At the DFT (r2SCAN) level, orthorhombic Sc4SnSbN (space group Cmcm) shows a plasma frequency of 2.25 eV, a rms Fermi velocity of 2.95 ×10⁵ m/s, a resistivity times mean free path of 30.4 ×10⁻¹⁶ Ω m², a lowest plasma frequency of 1.90 eV, a highest plasma frequency of 2.41 eV and a resistivity times mean free path along best axis of 27.4 ×10⁻¹⁶ Ω m². According to DFT (r2SCAN), Na3Ag2SbO6 (space group C2/m) has an electrons per atom (filled shells, Ag 4d) of 9.5, a band centre from the valence band top (filled shells, Ag 4d) of -3.16 eV, an electrons per atom (filled shells, Sb 5s) of 0.7, a band centre from the valence band top (filled shells, Sb 5s) of -8.13 eV, an electrons per atom (filled shells, Sb 5p) of 1.1 and a band centre from the valence band top (filled shells, Sb 5p) of -4.91 eV. According to DFT (r2SCAN), ZnPtF6 (space group P-31c) has a field gradient Vzz (Zn) of -1.41 ×10²¹ V/m², a field gradient's asymmetry (Zn) of 0.00, a quadrupole coupling size (Zn) of 4.17 MHz, a highest NQR line (Zn) of 1.25 MHz, a field gradient Vzz (F) of 22.6 ×10²¹ V/m² and a field gradient's asymmetry (F) of 0.21. At the r2SCAN+rVV10 level, CsTeSe3 (space group P21/c) shows a formation energy of -0.57 eV per atom.